Simulation summary

| Formula | Symmetry | Case | Functional | Remark | Result |
|---|---|---|---|---|---|
| InB5P3As3 | Cm, monoclinic | - | r²SCAN | - | density of states within about 0.4 eV of the Fermi level 0.109 states/eV per atom |
| A15 Nb3Si | Pm-3n, cubic | Mn replacing Nb (Mn_Nb), substitution level 1/24 | HISS | doubtful: the cells may differ in a second way, such as a distortion that only some of them made, so their differences needn't come from the stated change | density of states within about 0.4 eV of the Fermi level 0.696 states/eV per atom |
| Hf3ZrTaS10 | P3m1, trigonal | - | r2SCAN+D3(BJ) | - | density of states within about 0.4 eV of the Fermi level 0.198 states/eV per atom |
| Mo3ReS4Se4 | P3m1 | Te substituting for Se (site 3 of 4), 1 in 12 | rVV10 | - | density of states within about 0.4 eV of the Fermi level 0.393 states/eV per atom |
| Sc3Ru2Ni | P4/mmm | - | vdW-DF-cx | - | density of states within about 0.4 eV of the Fermi level 0.572 states/eV per atom |
| CaLa2SnN | P2/m, monoclinic | - | PBEsol | - | density of states within about 0.4 eV of the Fermi level 0.478 states/eV per atom |
| Ta8RuAlC6 | P-6m2, hexagonal | Sc replacing Ta (Sc_Ta) (site 2 of 4), 3.12% Sc doping | r²SCAN | - | density of states within about 0.4 eV of the Fermi level 0.319 states/eV per atom |
| TbAu2Si2 | I4/mmm, tetragonal | neutral Si on the Au site (Si_Au), supercell size: 25 atoms | PBEsol | - | density of states within about 0.4 eV of the Fermi level 1.379 states/eV per atom; spin polarisation near the Fermi level -81.33 %; net spin moment of the cell 28.64 μB; largest spin moment on one atom 5.763 μB |
| Sc2Zr3C4 | C2/m, monoclinic | Nb replacing Zr (Nb_Zr) (6-fold site), substitution level 1/9 | PBEsol | - | density of states within about 0.4 eV of the Fermi level 0.374 states/eV per atom |
| Ti3Cr2C2N3 | R-3m, rhombohedral | neutral N vacancy (V_N) (next to 3 Cr and 3 Ti), supercell size: 40 atoms | r²SCAN | - | density of states within about 0.4 eV of the Fermi level 0.266 states/eV per atom; spin polarisation near the Fermi level -12.48 %; net spin moment of the cell 18.95 μB; largest spin moment on one atom 2.369 μB |
| A15 Mo3Si | Pm-3n | Au substituting for Si, 1 in 8 | LDA | - | density of states within about 0.4 eV of the Fermi level 0.480 states/eV per atom |
| TaNb2VN4 | P-6m2 | Ti substituting for V, 1 in 4 | PBEsol | - | density of states within about 0.4 eV of the Fermi level 0.273 states/eV per atom |
| Co2PtAl3 | P2/m, monoclinic | - | LDA | - | density of states within about 0.4 eV of the Fermi level 0.474 states/eV per atom |
| HfCuAl2 | P4/mmm, tetragonal | Zr replacing Hf (Zr_Hf), substitution level 1/8 | optB88-vdW | - | density of states within about 0.4 eV of the Fermi level 0.368 states/eV per atom |
| YbPd2Si | Pnma, orthorhombic | - | PBEsol | - | density of states within about 0.4 eV of the Fermi level 3.715 states/eV per atom |
| Ca2Ir4ZnP3 | P-4m2 | neutral Ca interstitial, 30-atom cell | PBEsol | - | density of states within about 0.4 eV of the Fermi level 0.369 states/eV per atom |
| ordered PtSe1.8Te0.2 | P3m1, trigonal | neutral Se vacancy (V_Se) (site 6 of 9), supercell size: 60 atoms | r2SCAN+D3(BJ) | - | density of states within about 0.4 eV of the Fermi level 0.240 states/eV per atom |
| Mo3Co2N | P4132, cubic | neutral N vacancy (V_N), supercell size: 24 atoms | optB88-vdW | - | density of states within about 0.4 eV of the Fermi level 1.092 states/eV per atom; spin polarisation near the Fermi level -24.85 %; net spin moment of the cell 6.994 μB; largest spin moment on one atom 1.047 μB |
| BiRu2AlO6 | R3, rhombohedral | - | MS0 | - | density of states within about 0.4 eV of the Fermi level 0.324 states/eV per atom; spin polarisation near the Fermi level -86.81 %; largest spin moment on one atom 0.898 μB |
| A15 niobium stannide | Pm-3n, cubic | W replacing Sn (W_Sn), substitution level 1/8 | PBEsol | - | density of states within about 0.4 eV of the Fermi level 1.024 states/eV per atom |
| Mg5YAg6 | P2/m, monoclinic | - | r2SCAN+SOC | - | density of states within about 0.4 eV of the Fermi level 0.326 states/eV per atom |
| Fe2CrO5 | C2/c, monoclinic | - | r²SCAN | - | density of states within about 0.4 eV of the Fermi level 0.407 states/eV per atom; largest spin moment on one atom 3.378 μB |
| Ta12Cr | R-3m, rhombohedral | - | r2SCAN+SOC | - | density of states within about 0.4 eV of the Fermi level 0.762 states/eV per atom |
| Co2AlSi | Fm-3m, cubic | As replacing Si (As_Si), substitution level 1/8 | HSE06 | - | density of states within about 0.4 eV of the Fermi level 0.194 states/eV per atom; spin polarisation near the Fermi level 20.11 %; net spin moment of the cell 12.23 μB; largest spin moment on one atom 0.979 μB |
| Ti2WRu | P4/mmm, tetragonal | - | r2SCAN+SOC | - | density of states within about 0.4 eV of the Fermi level 0.799 states/eV per atom |
| VPtGa | Cmcm, orthorhombic | - | r²SCAN | - | density of states within about 0.4 eV of the Fermi level 0.593 states/eV per atom; largest spin moment on one atom 1.958 μB |
| La2PtPdP2 | P-6m2, hexagonal | neutral Ar interstitial (Ar_i), supercell size: 24 atoms | SOGGA | - | density of states within about 0.4 eV of the Fermi level 0.350 states/eV per atom |
| Pd2PtAgO6 | Cmmm, orthorhombic | - | PBEsol | - | density of states within about 0.4 eV of the Fermi level 0.362 states/eV per atom; energy of mixing from Pt3AgO6 and Pd3AgO6 in the Cmmm structure 5.854 meV/atom |
| TiSbSe4 | - | neutral Sb vacancy (V_Sb) in a sheet, supercell size: 36 atoms | PBEsol | - | density of states within about 0.4 eV of the Fermi level 0.328 states/eV per atom |
| RuPt4Pd | P4/mmm, tetragonal | - | r²SCAN | - | density of states within about 0.4 eV of the Fermi level 1.254 states/eV per atom |
| Sc5ZrSb6 | C2/m | - | LDA | - | density of states within about 0.4 eV of the Fermi level 0.321 states/eV per atom |
| Fe2Co5Si | Pbam, orthorhombic | neutral Si on the Fe site (Si_Fe), supercell size: 32 atoms | PBEsol | - | density of states within about 0.4 eV of the Fermi level 0.828 states/eV per atom; spin polarisation near the Fermi level -8.55 %; net spin moment of the cell 37.94 μB; largest spin moment on one atom 2.616 μB |